Calculated properties

Q: What does optB88-vdW//rev-vdW-DF2 give for the surface reaction SiH3Cl* → SiH2Cl* + H* on silicon-terminated tetragonal WSi2(112) precovered with 4.0 N(CH3)2/nm² (lateral cell area: 1.24 nm²) (remark: not checked against measurements)?
A: The reaction energy with each species adsorbed separately is -0.63 eV.

Q: What does RPBE//rev-vdW-DF2 give for the reaction HCOOH* → COOH* + H* on Ir(111) precovered with 1.9 (Cp) per nm² (1.61 nm² cell) (remark: not checked against measurements; the layer has a lower arrangement that the search missed)?
A: The reaction energy with each species adsorbed separately is -0.76 eV.

Task: estimate the rev-vdW-DF2//r²SCAN+rVV10 result for the etch step *ZnF2 + HCl(g) → *ZnF2-Cl + H (on 1 F), where Cl is shared with Zn (HCl splitting its H-Cl bond) on fluorinated wurtzite ZnO(0001), with 5.6 bridging F per nm² (1.08 nm² cell) (remark: not checked against measurements; other bonds change too; the polar slab has an unscreened field; the product isn't quite the equation's).
Answer: ΔE_rxn from isolated reactants to product -1.03 eV

Q: What does optB88-vdW//rev-vdW-DF2 give for HI* → H* + I* on the Si-terminated ZrSi2(021) surface (c < a < b setting) (remark: not checked against measurements)?
A: The reaction energy with each species adsorbed separately is -1.93 eV.

Task: estimate the r²SCAN on r²SCAN+rVV10 geometries result for the reaction W-O + HBr → W-Br + H-O of one molecule with one W-O bond in WO3 in non-crystalline form (at a typical 1.69 Å W–O bond, attacked W bonded to 5 O, leaving O bonded to 1 W) (remark: the same calculation in r2SCAN+rVV10 missed its lab check on reaction energies; a learned potential made the glass; its cells are open ones, with large voids; the search is unsure in glasses with a metal; the attacked bond doesn't fully break).
Answer: energy change on reaction, starting from the free gas and the gas-free glass (negative when favoured) 0.09 eV

Task: estimate the PBE0-D3(BJ) on r²SCAN+rVV10 geometries result for the reaction Si-N + HCl → Si-Cl + H-N of one molecule with one Si-N bond in amorphous Si4O5N2 (mean over 3 typical bonds) (remark: the same calculation in r2SCAN+rVV10 missed its lab check on reaction energies; a learned potential made the glass; many such bonds gave no path; at some sites the attacked bond doesn't fully break).
Answer: energy change on reaction, starting from the free gas and the gas-free glass (negative when favoured) 0.83 eV

Q: What does r²SCAN+rVV10//rev-vdW-DF2 give for the reaction CO* → C* + O* on Al-terminated RuAl(100) precovered with 11.2 CO per nm² (lateral cell area: 1.07 nm²) (remark: not checked against measurements; an adsorbed state may be short-lived; the layer rearranges into a higher form than its reference, and a lower one may exist)?
A: The reaction energy with each species adsorbed separately is 0.29 eV.

Q: What does RPBE//rev-vdW-DF2 give for the reaction Cu(dmap)2* → Cu(CH3N(CH3)CH2C(CH3)O)(dmap)* + H* on Al-terminated θ-CuAl2(001) (dmap: 1-dimethylamino-2-propoxide) (remark: this method puts whole depositions too far uphill; a bond is so stretched that an adsorbate may be little more than its pieces)?
A: The reaction energy with each species adsorbed separately is 0.36 eV.

Task: estimate the RPBE//rev-vdW-DF2 result for Hf(NH)F3(a) → Hf(NH)F2(a) + F(a) on HfN(100)-Hf/N (remark: this method puts whole depositions too far uphill).
Answer: reaction energy with each species adsorbed separately 0.28 eV

Q: What does r²SCAN+rVV10//rev-vdW-DF2 give for the dissociation of adsorbed CHCCHCC into adsorbed CCCHCC and H on AlCl-precovered Al/Co-terminated CoAl(110) (5.5 AlCl/nm²) (lateral cell area: 0.91 nm²) (remark: not checked against measurements; the energy of spin polarization is rev-vdW-DF2's; an adsorbed state may be short-lived; the slab's lower magnetic state isn't used)?
A: The reaction energy with each species adsorbed separately is -0.47 eV.

Q: What does RPBE//rev-vdW-DF2 give for the reaction AlH(Cp)* → Al(Cp)* + H* on Al-terminated Ni2Al3(10-11) (remark: this method puts whole depositions too far uphill)?
A: The reaction energy with each species adsorbed separately is -0.59 eV.

Q: What does RPBE//rev-vdW-DF2 give for the reaction SiH3OC(CH3)(CHC(CH3)(O))* → acac* + SiH3* on Pt(111) (acac: acetylacetonate) (remark: not checked against measurements; a lower, chelated state may have been missed)?
A: The reaction energy with each species adsorbed separately is -0.42 eV.

Q: What does r²SCAN+rVV10 give for the etch step *RuF4 + *F → RuF5(g) (the Ru is an adatom, and takes F from the terrace) on Ru(10-10) with 1.1 F per nm² on its terrace (0.92 nm² cell) (remark: not checked against measurements; its electronic state is in doubt; r2SCAN+rVV10's magnetism here may be an artefact)?
A: The ΔEr to the lowest-energy adsorbed product found is 0.42 eV.

Task: estimate the optB88-vdW//rev-vdW-DF2 result for H loss from cyclo[C(O)CHCH2CHCHCHCHCH]* to the surface, giving cyclo[C(O)CCH2CHCHCHCHCH]* + H*, on Rh(100) (remark: not checked against measurements).
Answer: reaction energy with each species adsorbed separately 0.62 eV

Task: estimate the rev-vdW-DF2//r²SCAN+rVV10 result for the etch step (*C)2(*CH)CH → the surface without it + CH2(g) (CH2 leaving, with its neighbour's H) on diamond(100)-(2×1), with one H on each dimer atom (1.01 nm² cell) (remark: r2SCAN+rVV10 missed its lab check on desorption; for the first to leave a perfect terrace; its electronic state is in doubt; other bonds change too).
Answer: reaction energy to the separated products 10.58 eV

Q: What does r²SCAN on r²SCAN+rVV10 geometries give for the reaction Si-OH + CH3OH → Si-OCH3 + H2O of one molecule with one Si-OH bond in amorphous SiO2 network averaging 1/6 OH group per Si atom (model stoichiometry Si36O75H6) (averaged over 3 representative bonds) (remark: the same calculation in r2SCAN+rVV10 missed its lab check on reaction energies; the glass is a bond-switching model)?
A: The reaction energy E_rxn (w.r.t. the isolated molecule and bare glass, by-product outgassed, negative if downhill) is 0.27 eV.